Simulation summary

formula  symmetry  system  functional  result
BaCuAuGe₂  I-4m2  197Au Mössbauer parameters  r²SCAN  quadrupolar splitting for Au 0.14 mm/s; Au-site V_zz 1.35 ×10²¹ V/m²; Au-site field-gradient asymmetry parameter 0.00
PdInIrO₆  P-31c  193Ir Mössbauer parameters  r²SCAN  quadrupolar splitting for Ir 3.11 mm/s; Ir-site V_zz 20.2 ×10²¹ V/m²; Ir-site field-gradient asymmetry parameter 0.00
AuScSnSeS₂  Cmcm  197Au Mössbauer parameters  r²SCAN  quadrupolar splitting for Au -4.36 mm/s; Au-site V_zz -41.1 ×10²¹ V/m²; Au-site field-gradient asymmetry parameter 0.04
KAu₂PuBr₈  P-1  197Au Mössbauer parameters  r²SCAN+rVV10  quadrupolar splitting for Au -2.60 mm/s; Au-site V_zz -24.2 ×10²¹ V/m²; Au-site field-gradient asymmetry parameter 0.27
BaPdAuIn  R3m  197Au Mössbauer parameters  r²SCAN  quadrupolar splitting for Au 3.11 mm/s; Au-site V_zz 29.4 ×10²¹ V/m²; Au-site field-gradient asymmetry parameter 0.00
Ir₆In₅B₂  P-62m  193Ir Mössbauer parameters  r²SCAN  quadrupolar splitting for Ir -4.73 mm/s; Ir-site V_zz -28.0 ×10²¹ V/m²; Ir-site field-gradient asymmetry parameter 0.77
TiAgAuIn  I-4m2  197Au Mössbauer spectrum  r²SCAN  quadrupolar splitting for Au -0.16 mm/s; Au-site V_zz -1.50 ×10²¹ V/m²; Au-site field-gradient asymmetry parameter 0.00
Nb6MoIr  Amm2  193Ir Mössbauer spectrum  r²SCAN  quadrupolar splitting for Ir 0.63 mm/s; Ir-site V_zz 3.81 ×10²¹ V/m²; Ir-site field-gradient asymmetry parameter 0.65